clean (0001) face of Al2O3 in the alpha phase, C atom (bonded to H, 2 C and Mg; C-C 1.41 to 1.42 Å, C-Mg 2.46 Å; one of 2 alike) of intact adsorbed MgCp2, surface coverage 0.73 nm⁻²
functional: r2SCAN ΔSCF on r2SCAN+rVV10 geometries
remark: its lab check passed, but had no case like this; partly dissociated, with a bond stretched by over 18%
BE(C 1s) relative to E_vac of the surface prior to adsorption (single-line experimental calibration): 289.31 eV

OH-terminated α-cristobalite SiO2(101) bearing 4.9 single Si–OH groups per square nanometer, C atom (in C3H9Al; bonded to 3 H and Al; C-Al 1.96 Å; one of 2 alike) of the adsorbed product of the step O-SiMe3* + Al2Me6 → O-Al2Me5* + SiMe4 (earlier: SiMe3(NMe2) binds at O-H and loses NMe2 as HNMe2), surface coverage 0.61 nm⁻²
functional: r2SCAN ΔSCF on r2SCAN+rVV10 geometries
remark: its lab check passed, but had no case like this; the product may have lower forms
BE(C 1s) relative to E_vac of the surface prior to adsorption (single-line experimental calibration): 289.02 eV

RuAl(110) (clean surface), C atom (in C2CoNO3; bonded to O and Co) of reacted Co(CO)3(NO) (split into C2CoNO3 (on Al and Ru) and CO (on Ru)), surface coverage 1.00 nm⁻²
functional: RPBE ΔSCF on r2SCAN+rVV10 geometries
remark: its lab check passed, but had no case like this; other products may be lower
carbon 1s electron binding energy below the Fermi level after calibration against a single experimental peak: 285.60 eV

amorphous Si3N4 with 4.3 NH2 and 4.3 NH per nm², C atom (in C2H4O; bonded to 3 H and C) of reacted MeCHO (inserted into a surface Si-N bond), coverage 0.86 per nm²
functional: HSE06 ΔSCF on r2SCAN+rVV10 geometries
remark: its lab check passed, but had no case like this; one small patch, and a learned potential made the glass; the surface is metastable, as it has a lower form; other products may be lower
BE(C 1s) relative to E_vac of the surface prior to adsorption (single-line experimental calibration): 289.24 eV

uncovered (0001) face of ruthenium, C atom (in C5H4; bonded to H and 2 C, and to Ru of the surface; C-C 1.41 to 1.47 Å, C-surface Ru 2.46 Å; one of 2 alike) of the adsorbed product of the step C5H5* → C5H4* + H* (earlier: Cp is adsorbed alone), surface coverage 0.99 nm⁻²
functional: PBEsol ΔSCF on r2SCAN+rVV10 geometries
remark: its lab check passed, but had no case like this; the product may have lower forms
carbon 1s electron binding energy below the Fermi level after calibration against a single experimental peak: 284.18 eV

gaseous (1,3-cyclohexadiene)(methylcyclopentadienyl)iridium (Ir(MeCp)(chd)), C atom (bonded to 3 C and Ir), free molecule
functional: PBEsol ΔSCF on r2SCAN+rVV10 geometries
remark: its lab check passed, but lacked some of these elements
carbon 1s ionisation energy referred to the vacuum level and calibrated against one measured line: 290.54 eV
ΔEB(C 1s) relative to C bound to 4 H in CH4(g): -0.30 eV

Ir(111), with a quarter layer of O in fcc hollows (2×2), C atom (bonded to 2 H, O and C) of intact adsorbed EtOH, coverage 0.98 per nm²
functional: r2SCAN ΔSCF on r2SCAN+rVV10 geometries
carbon 1s electron binding energy below the Fermi level after calibration against a single experimental peak: 286.03 eV

Mo(110), with half a layer of O in threefold hollows (2×1), C atom (bonded to 2 C and N) of intact adsorbed aniline, coverage 0.89 per nm²
functional: r2SCAN ΔSCF on r2SCAN+rVV10 geometries
remark: its lab check passed, but had no case like this
carbon 1s electron binding energy below the Fermi level after calibration against a single experimental peak: 285.61 eV